- aqueous [TeO(C3H3O4)2(OH)3]⁻, octahedral, singlet, ligand bound by 2 carboxyl O, protonated at carboxyl O ×2; ligand, in any protonation state: malonate: ωB97M-V/SMD//B3LYP-D4 with no outer waters smallest Wiberg bond index for carboxy O atoms bound to Te 0.36, highest WBI among the bonds from Te to the ligand's carboxyl O atoms 0.39, WBI(Te–O_oxo) 0.99, minimum Te–OH Wiberg bond order 0.60, largest Wiberg index between tellurium and any coordinated OH⁻ 0.64